Calculated properties

| Crystal | Space group | Case | Theory | Remark | Result |
|---|---|---|---|---|---|
| As₂Sb₂SeTe₂S₃ | - | 2D slab | GGA-PBEsol | doubtful | ionization potential 5.3 eV |
| Ni | Fm-3m | Ag substituting for Ni, 1 in 27 | MACE-MPA-0 (machine-learned potential) | - | substitution energy 1.2 eV |
| Bi3SbTe6 | Cm | sheet, 2 layers | PET-OMAD-S+D3(BJ) (machine-learned potential) | - | cleavage energy 0.7 J/m² |
| BiSb3STe3Se2 | Cm | - | MACE-MPA-0 (machine-learned potential) | doubtful: it includes the strain energy of another functional's geometry | formation energy -0.1 eV per atom |